First-principles data

Within GGA-PBEsol, the band of the scissor of SiH2 bonded to C and Si (one mode per cell) at the reacting site after the step SiH3CH3(g) → SiH2CH3* + H* (at an adatom and the nearest rest atom (bare Si and bare Si)) on bare Si(111)-2×2 with adatoms (1.5 nm² cell) (remark: not checked against measurements; the product may have lower forms) is found to have an absolute IR intensity A per cell (E-field perpendicular to the surface) of 0.7 km/mol.
The band of the rock of NH2 bonded to Si (mixed with the motion of the slab's own bonds; Si-N stretch of NH2 bonded to Si; the lower in wavenumber of 2 such; 4 modes per cell) at the reacting site before the step N-H* + HfCl4 → N-HfCl3* + HCl on amorphous Si3N4 with 4.3 NH2 and 4.3 NH per nm² (1.2 nm² cell) was studied in r2SCAN+rVV10 (remark: not checked against measurements; one small patch, and a learned potential made the glass), where its absolute IR intensity A per cell (E-field perpendicular to the surface) equals 20 km/mol.
The band of the torsion of OH bonded to Si (one mode per cell) at the reacting site before the step O-HfCl3* + MeNH2 → O-HfCl2(NHMe)* + HCl (earlier: HfCl4 binds at O-H and loses Cl as HCl) on low-cristobalite SiO2(101) (single-silanol coverage: 4.9 nm⁻²) (1.6 nm² cell) was studied in rev-vdW-DF2 (remark: not checked against measurements), where its absolute IR intensity A per cell (E-field perpendicular to the surface) equals 2.9 km/mol.
Within rev-vdW-DF2, the band of the Mo-Cl stretch of Cl bonded to Mo (mixed with the skeletal bend at Mo bonded to Cl and three O; one mode per cell) at the reacting site after the step O-H* + MoO2Cl2 → O-MoO2Cl* + HCl on Si0.5Ge0.5(100) with OH on the Si atom and H on the Ge atom of every dimer, alternating sides along the row (1.2 nm² cell) (remark: not checked against measurements; one random arrangement of the alloy; the product may have lower forms) is found to have an absolute IR intensity A per cell (E-field perpendicular to the surface) of 34 km/mol.
Within r2SCAN+rVV10, the band of the Mo-O stretch of O bonded to Mo (one mode per cell) at the reacting site before the step MoO2Cl* → MoO2* + Cl* (earlier: MoO2Cl2 dissociates at its bond to Cl) on adsorbate-free Ge(100) with tilted dimers in a p(2×2) arrangement (1.3 nm² cell) (remark: not checked against measurements) is found to have an absolute IR intensity A per cell (E-field perpendicular to the surface) of 0.7 km/mol.
Within rev-vdW-DF2, the band of the Ga-O stretch of OH bonded to Ga (one mode per cell) at the reacting site before the step O-H* + O-SiH2(NEt2)* → (O)2SiH2* + HNEt2 (earlier: SiH2(NEt2)2 binds at O-H and loses NEt2 as HNEt2) on OH-terminated amorphous InGaZnO4 (6.9 OH nm⁻²) (1.2 nm² cell) (remark: not checked against measurements; one small patch, and a learned potential made the glass) is found to have an absolute IR intensity A per cell (E-field perpendicular to the surface) of 16 km/mol.
Within GGA-PBEsol, the band of the Si-H stretch of SiH bonded to two Ge and Si (one mode per cell) at the reacting site before the step H* + H* → H2(g) (at neighbouring atoms of two dimers in one row (Si-H and Si-H)) on otherwise clean Si0.25Ge0.75(001)-2×1 (2.5 nm² cell) (remark: not checked against measurements; rough, from few k-points) is found to have an IR band intensity per simulation cell (sum over both field directions parallel to the surface) of 8.4 km/mol.
Within r2SCAN+rVV10, the band of the symmetric Mo-C stretch of C bonded to three Mo, O and W (mixed with the skeletal bend at C bonded to three Mo, O and W; the higher in wavenumber of 2 such; one mode per cell) at the reacting site after the step W(CO)6 → W(CO)5* + CO* on clean Mo(110) surface (1.1 nm² cell) (remark: not checked against measurements; the product may have lower forms) is found to have an absolute IR intensity A per cell (E-field perpendicular to the surface) of 9.8 km/mol.
The band of the rock of CH3 bonded to Si (mixed with the antisymmetric Si-C stretch of CH3 bonded to Si; the 2nd highest in wavenumber of 3 such; 2 modes per cell) at the reacting site after the step Si-H* + SiMe3(NMe2) → Si-SiMe3* + HNMe2 on 4H-SiC(0001), with one H on each top Si atom (1.0 nm² cell) was studied in GGA-PBEsol (remark: not checked against measurements; the product may have lower forms; rough, from few k-points), where its IR band intensity per simulation cell (sum over both field directions parallel to the surface) equals 210 km/mol.
Within GGA-PBEsol, the band of the umbrella of CH3 bonded to Ir (one mode per cell) at the reacting site after the step Pt(MeCp)Me3 → Pt(MeCp)Me2* + Me* on clean Ir(111) surface (1.0 nm² cell) (remark: not checked against measurements; other bonds also changed, which the equation doesn't show; the product may have lower forms) is found to have an absolute IR intensity A per cell (E-field perpendicular to the surface) of 0.6 km/mol.
Within rev-vdW-DF2, the band of the O-H stretch of OH bonded to two Al (one mode per cell) at the reacting site before the step O-SiMe3* + TiCl4 → O-TiCl3* + SiMe3Cl (earlier: SiMe3(NMe2) binds at O-H and loses NMe2 as HNMe2) on surface-hydroxylated α-Al2O3(0001) with bridge-bonded OH at an areal density of 15.3 nm⁻² (1.4 nm² cell) (remark: not checked against measurements) is found to have an absolute IR intensity A per cell (E-field perpendicular to the surface) of 4.2 km/mol.
Within GGA-PBEsol, the band of the antisymmetric La-O stretch of O bonded to Hf and three La (mixed with the Hf-O stretch of OH bonded to Hf and two La; skeletal bend at La bonded to eight O; one mode per cell) at the reacting site before the step O-HfCl3* + H2O → O-HfCl2(OH)* + HCl (earlier: HfCl4 binds at O-H and loses Cl as HCl) on hexagonal La2O3(0001) hydroxylated to 10.0 OH groups per nm² (1.2 nm² cell) (remark: not checked against measurements; one of several forms of this termination; rough, from few k-points) is found to have an IR band intensity per simulation cell (sum over both field directions parallel to the surface) of 47 km/mol.